{"formula": "Li₄Ag", "sg": "I4/m", "case": "lattice fixed to that of Au₄Ag", "xc": "PBEsol", "N(E) within ~0.2 eV of E_F [states/eV per atom]": 0.397}